Calculated properties

According to r²SCAN, monoclinic MgPd8P2 (space group C2/m, No. 12) has an electrons per atom (filled shells, Pd 4d) of 9.3, a band centre from the Fermi level (filled shells, Pd 4d) of -3.08 eV, an electrons per atom (filled shells, P 3p) of 3.4 and a band centre from the Fermi level (filled shells, P 3p) of -5.52 eV.